First-principles data

| compound | symmetry | system | theory | result |
|---|---|---|---|---|
| Sr3CuFe2O6 | P4/mmm, no. 123 | - | GGA-PBEsol | density of electronic states g(E) within roughly 0.4 eV on either side of the Fermi level 0.427 states/eV per atom; degree of spin polarisation around EF -65.95 %; largest local spin magnetic moment μ_spin 3.046 μB |
| Hf2WTiO8 | Pm, no. 6 | - | r²SCAN | density of electronic states g(E) within roughly 0.4 eV on either side of the Fermi level 0.289 states/eV per atom; degree of spin polarisation around EF 63.67 %; largest local spin magnetic moment μ_spin 0.869 μB |
| CdCuPb2O4 | I4mm, no. 107 | - | DFT-LDA | density of electronic states g(E) within roughly 0.4 eV on either side of the Fermi level 0.203 states/eV per atom |
| Nb4AlC3 | P6_3/mmc, no. 194 | uniaxial [1-100] strain of -1.5% | GGA-PBE | density of electronic states g(E) within roughly 0.4 eV on either side of the Fermi level 0.283 states/eV per atom |